Computed values

According to PET-OMat-S (machine-learned potential), Hf3Zr3PtPd (R3) (1 + 1 superlattice) has a bulk modulus B of 121 GPa.

According to SevenNet-0 (machine-learned potential), cubic Mn2VSi (F-43m, #216) has a bulk modulus B of 194 GPa.

According to SevenNet-l3i5 (machine-learned potential), hexagonal Sc4InGaS2 (P-6m2, #187) ((1+1) SL) has a bulk modulus B of 90 GPa.

According to PET-OMAD-S (machine-learned potential), monoclinic Mg2Cd4AlGa (C2/m, #12) ((2+2) SL) has a bulk modulus B of 53 GPa.

At the DFT-PBEsol level, tetragonal Ba4GeP (P4/mmm, #123) shows a bulk modulus B of 27 GPa.

At the MACE-MPA-0 (machine-learned potential) level, LaZrCo2Si2 (P-3m1) shows a bulk modulus B of 116 GPa.

According to DFT-HSE06, Pd2AuZn (P4/mmm) has a bulk modulus B of 149 GPa.

At the PET-OMat-S (machine-learned potential) level, Mn4Al2InGa (P4/mmm) (1 + 1 superlattice) shows a bulk modulus B of 107 GPa.